DFT results

Task: estimate the HSE06 result for C2H5N3O4S2 (space group P212121).
Answer: calculated bandgap energy 5.29 eV

Q: What does r2SCAN+U give for Li4Ni5O10 (space group P-1)?
A: The effective electron mass at 19° to the [111] direction is 2.1 m_e, the effective electron mass at 9° to the [01−1] direction is 2.8 m_e and the m_e* (3° from [100]) is 11 m_e.

Task: estimate the r2SCAN+U result for CuRu2O6 (space group P42/mnm).
Answer: 3d-projected local density of states at the Fermi level per eV per copper atom 0.17, 4d-projected local density of states at the Fermi level per eV per ruthenium atom 0.62 and 2p-projected local density of states at the Fermi level per eV per oxygen atom 0.24

Q: What does r2SCAN give for tetragonal Mg-Hf-Zr-Cu compound MgHfZrCu (space group P4mm)?
A: The stiffness coefficient c11 is 153 GPa, the stiffness coefficient c12 is 39.9 GPa, the stiffness coefficient c13 is 53.1 GPa, the stiffness coefficient c33 is 132 GPa, the stiffness coefficient c44 is 62.4 GPa and the stiffness coefficient c66 is 38.4 GPa.

Q: What does r2SCAN+rVV10 give for tetragonal gold tin selenide AuSn3Se2 (space group I4/mmm)?
A: The calculated SOC-corrected band gap is 0.00 eV.

Q: What does HSE06 give for BiAsN (space group C2/m)?
A: The calculated bandgap energy is 0.32 eV.

Task: estimate the r2SCAN+rVV10 result for monoclinic In2SiTe6 (space group C2/c).
Answer: distance to the convex hull 121 meV per atom, cohesive energy (E_coh) 2.96 eV/atom, ρ 5.04 g/cc and formation energy per atom including spin-orbit coupling -0.161 eV/atom

Task: estimate the HSE06 result for rhombohedral sodium lithium tin bromide Na2LiSnBr6 (space group R3).
Answer: calculated minimum direct energy gap 0.88 eV and calculated SOC-corrected band gap 0.78 eV

Task: estimate the r2SCAN result for V2Cr2C3 (space group C2/m).
Answer: 3d-projected local density of states at the Fermi level per eV per vanadium atom 1.07, 3d-projected local density of states at the Fermi level per eV per chromium atom 0.99 and 2p-projected local density of states at the Fermi level per eV per carbon atom 0.075

Task: estimate the r2SCAN result for monoclinic Nb-Pt-Ga compound NbPt8Ga2 (space group C2/m).
Answer: electronic density of states at the Fermi level N(E_F) 0.71 per eV per atom

Task: estimate the r2SCAN result for tetragonal Ca-Pt-Ga compound Ca2PtGa7 (space group P-4m2).
Answer: mean Bader charge on calcium atoms 1.41 e, mean Bader charge on platinum atoms -1.29 e and mean Bader charge on gallium atoms -0.22 e

Task: estimate the r2SCAN result for Y12Cr5C15 (space group P-62m).
Answer: cell volume per atom 15.2 A^3/atom

Task: estimate the r2SCAN with spin–orbit coupling result for monoclinic rubidium cerium niobium oxide RbCeNbO5 (space group C2/c).
Answer: r2SCAN gap with SOC 2.16 eV

Q: What does r2SCAN give for cubic W-Cr compound WCr2 (space group Fd-3m)?
A: The cell volume per atom is 12.9 A^3/atom.

Task: estimate the r2SCAN result for orthorhombic Mn-Ru compound Mn5Ru3 (space group Cmmm).
Answer: shear modulus G 88.3 GPa, tensile modulus 223 GPa, Poisson ratio (ν) 0.27, ρ 8.87 g/cc, inverse volume compressibility 158 GPa and universal anisotropy index A^U 1.4

Task: estimate the r2SCAN+U result for triclinic CsMo4O4(P3O10)(P2O7)2 (space group P-1).
Answer: O 2p electron count per atom (filled states) 4.9 and mean energy of the filled oxygen 2p states measured from the valence band edge -3.99 eV